First-principles data

* CoB (No. 63): DFT-r2SCAN shear elastic modulus 163 GPa, Young's modulus 414 GPa
* Cr3Gd2S12 (No. 2): DFT-r2SCAN shear elastic modulus 26 GPa, Young's modulus 68 GPa
* Bi2Se2S (Pnma): r²SCAN+rVV10 shear elastic modulus 13 GPa, Young's modulus 34 GPa
* Cu8Ca3O11 (No. 10): r²SCAN+U shear elastic modulus 49 GPa, Young's modulus 128 GPa
* V4PdO9 (No. 85): r²SCAN+U shear elastic modulus 44 GPa, Young's modulus 108 GPa
* FeMn3NbTi (No. 186): DFT-r2SCAN shear elastic modulus 94 GPa, Young's modulus 227 GPa
* ZnGa2S4 (Fd-3m): DFT-PBEsol shear elastic modulus 38 GPa, Young's modulus 100 GPa
* Zr7B8N3 (No. 164): DFT-r2SCAN shear elastic modulus 207.4 GPa, Young's modulus 487 GPa